formula; symmetry; system; functional; result
Pt7Cu; Fm-3m; Cd substituting for Cu, 1 in 4; hybrid DFT (HSE06); average DOS within approximately ±0.4 eV of the Fermi level 0.851 states/eV per atom
BaV2O6; C2/m; neutral O vacancy (site 2 of 3), 27-atom cell; DFT (PBEsol); "mean radial shift ⟨Δr⟩ of the defect's first neighbours (negative if inward) 0.127 Å; largest atomic shift in the host crystal 0.275 Å"
orthorhombic In2ZnPdPt2Hf3; Amm2; (010)-oriented surface, 19.3 Å thick; hybrid DFT (HSE06); WF 4.32 eV
orthorhombic Ir5Sc6; Immm; -; WC; average DOS within approximately ±0.4 eV of the Fermi level 0.425 states/eV per atom
tetragonal Rh2SrP2; I4/mmm; -; TPSS; average DOS within approximately ±0.4 eV of the Fermi level 0.654 states/eV per atom
monoclinic ordered Hf0.875Ti0.125C; C2/m; -; HISS+SOC; average DOS within approximately ±0.4 eV of the Fermi level 0.084 states/eV per atom
CaAuGa; Imm2; (100) surface, 4.5 Å film; DFT (PBEsol); average DOS within approximately ±0.2 eV of the Fermi level 0.529 states/eV per atom
tetragonal InAgMg2Se4; I-42m; -; DFT (r2SCAN); ΔEf -1.00 eV atom⁻¹
tetragonal ordered Mg0.75Cd0.125Zn0.125S; P4/mmm; -; DFT (PBEsol); "calculated energy of the lowest unoccupied state relative to the highest occupied state 0.137 eV; calculated maximum bandgap in the neighbourhood of the Fermi energy 0.221 eV"
Ga7PAs6; R3m; -; DFT (r2SCAN); "calculated maximum bandgap in the neighbourhood of the Fermi energy 1.089 eV; calculated energy of the lowest unoccupied state relative to the highest occupied state 1.089 eV"
monoclinic BiSnAg2Te4; P2/m; Si replacing Bi (Si_{Bi}), on 1 of 4 sublattice sites; DFT (PBEsol); ΔE_sub 0.84 eV
tetragonal Al5Co4Ta; P4/mmm; (101)-oriented surface, 8.3 Å thick; DFT (r2SCAN); WF 4.01 eV
tetragonal NiIr2O6; P42/mnm; (001)-oriented surface, 4.6 Å thick; HSE12s; largest atomic spin magnetic moment 1.764 Bohr magnetons
PdMnTe4; -; (010) film, approximately 8 Å in thickness, {11-20}-oriented in the parent hexagonal frame, iron in place of the outermost manganese; DFT (r2SCAN); WF 4.79 eV
monoclinic Ni3TiSi4; Pm; neutral vacant Ti site (Va_{Ti}), 32-atom supercell; hybrid DFT (HSE06); average DOS within approximately ±0.4 eV of the Fermi level 0.338 states/eV per atom
hexagonal CuSrP; P-6m2; -; hybrid DFT (HSE06); average DOS within approximately ±0.4 eV of the Fermi level 0.091 states/eV per atom